Computed values

DFT-PBEsol run on PbSr₃Se₄ in Pm3̄m, No. 221 finished: electron band mass = 0.16 m_e
PBE+U run on delafossite InCuO₂ (remark: doubtful: the gap is so narrow that the bands may be inverted) finished: electron band mass = 0.39 m_e
DFT-PBEsol run on Ga2PSb in P-4m2, on the lattice of Ga2PAs (remark: doubtful: the gap is so narrow that the bands may be inverted) finished: electron band mass = 0.12 m_e
revTPSS run on SrS in Fm3̄m, No. 225, at the lattice parameters of BaS finished: electron band mass = 0.46 m_e
DFT-PBE run on ZnSiN₂ in R3̄m, No. 166, (0001) in-plane biaxial strain of +1.6% finished: electron band mass = 0.43 m_e
GLLB-SC run on tetragonal PbTiO3 in P4mm, at 15 GPa (remark: doubtful) finished: electron band mass = 0.82 m_e
BLYP run on BN in F4̄3m, No. 216 finished: electron band mass = 0.40 m_e
revPBE run on MgZnSe2 in P3m1 finished: electron band mass = 0.14 m_e
DFT (r2SCAN) run on Li4IBr3 in Pm-3m finished: electron band mass = 0.36 m_e
GLLB-SC run on AlSb in F4̄3m, No. 216, +2.25% uniaxial strain parallel to [111] (remark: doubtful) finished: electron band mass = 0.37 m_e [expt.: unstrained AlSb (F-43m): electron mass = 0.39 m_e (300 K)]
DFT (LDA) run on 3C-SiC, (110) in-plane biaxial strain of +4.5% finished: electron band mass = 0.29 m_e [expt.: unstrained SiC (zincblende, F-43m): electron mass = 0.31 m_e]
DFT-PBEsol run on B₂AsSb in R3m, No. 160, -1.5% uniaxial strain parallel to [0001] finished: electron band mass = 0.30 m_e